Calculated properties

Crystal & Space group & System & Functional & Remark & N–In separation averaged over 3 neighbours of the defect's nitrogen atom (64-site supercell, single-k-point sampling) [Å] & Interatomic distance d_P–P from the defect P, averaged over 3 adjacent P atoms (single-k-point calculation, 64-site supercell) [Å] \\
\hline
zinc-blende InP & F-43m & N on P's site next to P on In's site, charge 0, C3v symmetry & PBEsol at r2SCAN's lattice & further local modes may be missing & 2.124 & 2.292 \\